Simulation summary

Si3CO8 [C2/m] (at 12 GPa) was studied in MACE-MPA-0+D3(BJ) (machine-learned potential), where its volume equals 7 Å³/atom.
SiSeBr2 [C2/m, monoclinic] was studied in DFT-LDA, where its density of states within about 0.2 eV of the Fermi level equals 0.250 states/eV per atom.